DFT-HSE06 run on O vacancy in amorphous In–Ga–Zn–O with a cation ratio In:Ga:Zn of 2:1:3 (remark: a learned potential made the glass; probably too shallow; leaves out levels buried in the valence band; some of its traps are shallow in r2SCAN, and may ionise in a larger cell) finished: standard deviation among sites of the filled Kohn-Sham defect level, charge state 0 = 0.40 eV